DFT results

formula	space group	case	functional	result	observed
Mg2Ga2S5	P-3m1	-	HSE06+D3	lattice constant a 3.687 Å; lattice constant c 15.31 Å; calculated density 3.209 g/cc; avg. NN distance rNN 2.337 Å; minimum distance from Mg to its nearest neighbors 2.511 Å; longest Mg bond length in the first coordination shell 2.605 Å	-
Cs2NiBrCl5	#107	+2.4% equibiaxial strain in (001), other strain components zero	HSE	avg. NN distance rNN 2.581 Å; minimum distance from Br to its nearest neighbors 2.380 Å; longest Br bond length in the first coordination shell 2.380 Å	-
In5GaP3Sb3	#156	-	r²SCAN	E_f -0.22 eV per atom	-
CuPN2	I-42d	-	r²SCAN	V/N 9.5 A^3/atom	-
C4H4N8	P21/c	at 1.5 GPa	r²SCAN+D4	computed minimum direct band gap 2.461 eV	-
CrOBrCl3	#1	-	PBEsol+DMFT	largest screened d-shell local moment in the paramagnetic phase 0.610 Bohr magnetons; largest instantaneous d-shell magnetic moment 1.881 Bohr magnetons	-
Sc2Si2O7	#14	-	GGA-PBEsol	E_f -3.27 eV per atom	-
ordered Si0.5Ge0.5	#58	fixed SiSn cell	r²SCANh	computed minimum direct band gap 0.242 eV	-
Nb3MoSe2Te6	#156	ε = -1.5% along [1-100], all other strain components zero	LDA	computed bandgap energy 0.00 eV	-
As2S3	#11	-	HSE06+D3(BJ)	reflectance R at λ = 589 nm 51.70 %; index of refraction at 193 nm 1.377; extinction coefficient at 193 nm 2.095	As2S3 (amorphous): refractive index 2.4 (at 2000 nm)
L12 Pt3Al	-	+2% equibiaxial strain in (111), other strain components zero	PET-MAD-S 1.6 (machine-learned potential)	E_strain 17.46 meV atom⁻¹; avg. in-plane stress (+ = tension) 8.959 GPa	-
C14H18Au2Cl4N2	#12	(001) plane strained biaxially by -0.75%	DD-RSH-CAM	computed minimum direct band gap 4.070 eV	-